Q: What does r2SCAN give for Si₃As₂S₃ [Imm2, no. 44]?
A: The electronic permittivity by r2SCAN is 7.38.

Task: estimate the GW (G0W0@r2SCAN) result for LiAl₂PS₂ [I4̄m2, no. 119] (start: r²SCAN).
Answer: computed band gap 3.9 eV

Q: What does r2SCAN+U give for Mg₉Fe₃Al₈Si₁₂O₄₈ [C2, no. 5]?
A: The density is 3.76 g/cm³ and the energy above competing phases is 16 meV/atom.

Q: What does r2SCAN+rVV10 give for TlGeTe₂ [P2₁/c, no. 14]?
A: The shear modulus is 8 GPa and the Young's modulus is 22 GPa.

Q: What does r2SCAN give for Tl₁₂CuIn₁₃Se₂₆ [R3, no. 146]?
A: The density is 7.08 g/cm³, the energy above competing phases is 40 meV/atom and the cohesive energy is 3.05 eV/atom.

Q: What does r2SCAN+rVV10 give for Sc₃GeSe₂ [Immm, no. 71]?
A: The density is 4.95 g/cm³, the energy above competing phases is -21 meV/atom, the cohesive energy is 5.30 eV/atom and the states at Fermi level is 0.31 per eV per atom.

Task: estimate the r2SCAN+rVV10 result for KAg₃Sn₄Si₆As₁₂ [R3m, no. 160].
Answer: magnetic moment 0.0 μB per atom

Q: What does phonons at Γ and the response to a field (r2SCAN+rVV10) give for pyrite-type MgTe2 [Pa-3] (temperature: 600, bands: hse06, carriers: electrons, doping: 19)?
A: The static permittivity, as AMSET was given it is 12.5 and the polar phonon's effective energy is 31 meV.

Task: estimate the r2SCAN+rVV10, from the Fermi surface result for GeSb2 [P-3m1].
Answer: mean plasma frequency 10.82 eV

Q: What does r2SCAN give for NbZn₂Ga [P4₂/mmc, no. 131]?
A: The bulk modulus is 140 GPa.

Q: What does r2SCAN+rVV10 give for Al₇Te₁₀ [R32, no. 155]?
A: The formation energy is -0.5 eV per atom.

Task: estimate the HSE06 result for Tl5SrTiVS8 [P21].
Answer: computed least direct gap 2.34 eV and computed band gap with spin-orbit coupling 2.16 eV

Q: What does LDA give for the (103) facet of Pd₂Zn [I4/mmm, no. 139]?
A: The surface energy is 1.7 J/m².

Task: estimate the r2SCAN result for the (101) facet of LiYH₄ [I4₁/a, no. 88].
Answer: ionization energy 6.0 eV

Task: estimate the r2SCAN+D4 result for the (101) facet of tetragonal scheelite bismuth vanadate.
Answer: surface energy 0.6 J/m²

Q: What does r2SCAN give for CaNbO2F [Ama2]?
A: The magnetic moment is 0.0 μB per atom.

Q: What does r2SCAN give for the (112) surface of BaAg2Sn2 [I4/mmm]?
A: The surface energy is 0.6 J/m².

Task: estimate the r2SCAN result for LiBa₃Ca₄ [R3̄m, no. 166].
Answer: magnetic moment 0.0 μB per atom

Q: What does r2SCAN+rVV10 give for ScHfIrPtSb₂ [P3m1, no. 156]?
A: The magnetic moment is 0.0 μB per atom.

Task: estimate the PBEsol result for Zr2Mo2SiC3 [P63/mmc].
Answer: volume 12 Å³ per atom

Q: What does r2SCAN+U give for NiGe(BO₃)₂ [R3̄, no. 148] (temperature: 300)?
A: The share of the heat-carrying phonons' scattering that is by four-phonon collisions at 300 K by the Boltzmann equation in r2SCAN+U is 3.2 % and the free path beyond which half of the heat is carried at 300 K by the Boltzmann equation in r2SCAN+U is 56.0 nm.

Task: estimate the r2SCAN's bands fitted to HSE06's (with spin-orbit coupling) result for BaI2 [Pa-3] (temperature: 600, bands: hse06, doping: 21).
Answer: band gap of the bands used, in HSE06 with spin-orbit coupling, negative for an overlap 4.62 eV

Q: What does r2SCAN give for the (100) facet of MgInGaSnN₄ [Pc, no. 7]?
A: The surface energy is 1.7 J/m².

Task: estimate the r2SCAN+rVV10 result for Mg₄Pd₄GeSb₃ [P4̄3m, no. 215].
Answer: bulk modulus 94 GPa

Q: What does AMSET (on r2SCAN's bands) give for Th₅SnO₁₂ [Pca2₁, no. 29] (wavelength: 248, thickness: 2000, diameter: 80, bias: 5, gap: HSE06, bands: semilocal, shift: 0.34) (remark: with an input set by hand)?
A: The mobility of electrons in the photodiode is 66.9 cm²/(V s) and the mobility of holes in the photodiode is 6.8 cm²/(V s).

Measurements on WO3 (α) find a density of 7.29 g/cm³ (theoretical (fully dense) density).
Task: estimate the r2SCAN+U result for tungsten trioxide [P2₁/c, no. 14].
Answer: density 7.26 g/cm³ and energy above competing phases -57 meV/atom

Q: What does r2SCAN give for the (112̄0) facet of β-silicon nitride [P6₃/m, no. 176]?
A: The ionization energy is 5.2 eV.

Task: estimate the r2SCAN result for Lu₂ZnS₄ [R3̄m, no. 166].
Answer: magnetic moment 0.0 μB per atom

Task: estimate the r2SCAN+rVV10 result for Zn₂SnSeSCl₄ [Pmm2, no. 25].
Answer: magnetic moment 0.0 μB per atom

Task: estimate the r2SCAN+rVV10 result for BaBe₂As₂ [I4/mmm, no. 139].
Answer: bulk modulus 66 GPa

Q: What does derived from AMSET without the carriers' screening of phonons (r2SCAN's bands fitted to HSE06's, with spin-orbit coupling), and from the phonons' Boltzmann equation (r2SCAN) give for molybdenum trioxide [I23, no. 197] (temperature: 300)?
A: The peak figure of merit with electrons at 900 K for the lattice scaled from 300 K is 0.34.

When BaCeO3 (perovskite, Pnma) is measured, the band gap is 3.2 eV.
Task: estimate the r2SCANh result for rhombohedral barium cerate [R3̄c, no. 167].
Answer: computed band gap 3.6 eV